At the MS1 level, VCo [Pm-3m, no. 221] shows a N(E) within ~0.2 eV of EF of 0.494 states/eV per atom, a ⟨vF⟩ of 3.185 10⁵ m/s, a near-EF spin polarization of 58.68 % and a largest on-site spin moment of 1.481 Bohr magnetons.

According to r²SCAN, SrPdAs [P63/mmc, no. 194] has a N(E) within ~0.2 eV of EF of 0.646 states/eV per atom.

At the HSE level, Ga3NAs2 [P3m1, no. 156] shows a N(E) within ~0.2 eV of EF of 0.063 states/eV per atom.

According to PBEsol+SOC, CaAuGe [P-6m2, no. 187] has a N(E) within ~0.2 eV of EF of 0.331 states/eV per atom.